According to vdW-DF3-opt1, Ni2GeS4 in Fd-3m (-3% biaxial strain parallel to (001)) has a volume of 16.5 Å³/atom.
At the HSE06 hybrid DFT level, ordered GaP0.4As0.2Sb0.4 in I-4m2 shows a theoretical smallest direct gap of 1.052 eV.
At the HSE06 hybrid DFT level, NbV4Rh in F-43m shows a density of states within about 0.2 eV of the Fermi level of 0.794 states/eV per atom.
At the r2SCAN meta-GGA level, IrCo5Ag2 in Amm2 (ε_[001] = -0.5%, uniaxial) shows a volume of 13.1 Å³/atom.
At the SevenNet-l3i5 (machine-learned potential) level, ordered In0.6Ga0.4Sb in I-4m2 shows an elastic constant C44 of 16.78 GPa, a Poisson's ratio (Hill average) of 0.313, a Vickers hardness (empirical estimate) of 2.155 GPa, a longitudinal speed of sound in a polycrystal of 3.129 km/s, a transverse speed of sound in a polycrystal of 1.631 km/s and an elastic Debye temperature of 168.0 K.
According to r2SCAN meta-GGA, LaLuAl2O6 in P4/mmm (at 12 GPa) has a volume of 9.8 Å³/atom.
At the DFT-LDA level, fcc nickel (ε_[111] = +0.75%, uniaxial) shows a net moment of 0.58 μB/atom. When unstrained Ni (Fm-3m) is measured, the saturation moment per atom is 0.6 μB (bulk).
According to r2SCAN meta-GGA, FePd6Cu in P4/mmm (remark: without LO-TO splitting) has a top optical phonon of 227 cm-1.
At the MACE-MPA-0 (machine-learned potential) level, ordered Hg0.25Mg0.75S0.75Te0.25 in P3m1 shows an energy of formation of -0.94 eV/atom.
According to TASK, Rb2MnI4 in I4/mmm (remark: not the ground state) has a net moment of 0.71 μB/atom.
At the rVV10 level, C7H3IN4 in P21 (at 1.5 GPa) shows a mean electron mass of 4.01 m_e.
According to vdW-DF-C09, HfIrIn5 in P4/mmm has a density of states within about 0.2 eV of the Fermi level of 0.450 states/eV per atom.
According to rev-vdW-DF2, Sb3Ga3N5As in P3m1 (at 1 GPa) has a volume of 17.1 Å³/atom.
According to mBEEF, CaIn2Sb in P4/mmm (at 4.5 GPa) has a density of states within about 0.2 eV of the Fermi level of 0.423 states/eV per atom.
According to HSE06+D3, ordered Ga0.625Al0.375Te0.375Se0.625 in P3m1 (at 2 GPa) has a theoretical smallest direct gap of 1.435 eV.
At the GGA-PBEsol level, Mn2CuGe in P4/mmm (udud magnetic order) shows a net moment of 0.00 μB/atom.
At the PET-OMAD-S (machine-learned potential) level, Ti12AlSi5C6 in P-62m shows an energy of formation of -0.87 eV/atom.
At the HISS level, Ta2TiMoSi4 in Pmm2 (-0.5% uniaxial strain along [010]) shows a density of states within about 0.2 eV of the Fermi level of 0.309 states/eV per atom, an energy relative to the unstrained cell of 0.341 meV/atom and a uniaxial stress, positive in tension of -1.094 GPa.
At the r2SCAN meta-GGA level, Mo2Cr3C2 in C2/m (ε_[100] = +2.4%, uniaxial) shows a lattice constant a of 8.662 Å, a lattice constant b of 2.848 Å, a lattice constant c of 6.581 Å, a density of 8.387 g/cm³, a mean distance to the nearest neighbour of 2.094 Å and a shortest distance from Cr to its first shell of neighbours of 2.015 Å.
According to HSE06 hybrid DFT, Ni3Zn3Ga2 in Pmmm has an energy of formation of -0.26 eV/atom.
According to rMS-RPBEl, Ir12Co2Ni in I4/m (+1.6% biaxial strain in the (001) plane, other dimensions held) has a density of states within about 0.4 eV of the Fermi level of 1.021 states/eV per atom, a spin polarisation near the Fermi level of -1.54 % and a largest spin moment on one atom of 1.773 μB.
According to GGA-PBEsol, Fe5S6 in P-31c has a density of states within about 0.4 eV of the Fermi level of 1.009 states/eV per atom.
According to HISS, Ta5WTi4 in P4/mmm (at 3 GPa) has a theoretical band gap of 0.00 eV.
At the GGA-PBEsol level, LiZnSeH in R-3m shows a mean electron mass of 0.46 m_e.